With r2SCAN+U+rVV10 shifted to the HSE06 gap, we obtain for Cl6Cu2Fe (P-1) a n_∞ of 2.26, an ε_∞ of 5.10, a refractive index at 589 nm of 2.24, an optical birefringence (λ → ∞) of 0.495, a birefringence at a wavelength of 589 nm of 0.895 and an optical absorption edge at 1 μm⁻¹ (direct transitions only) of 1.32 eV.
Calculations on UAsSe4 (P2/m) with r2SCAN+rVV10 shifted to the HSE06 gap yield a n_∞ of 3.29, an ε_∞ of 10.8, a refractive index at 589 nm of 4.05, an optical birefringence (λ → ∞) of 0.704, a birefringence at a wavelength of 589 nm of 1.222 and an optical absorption edge at 1 μm⁻¹ (direct transitions only) of 1.73 eV.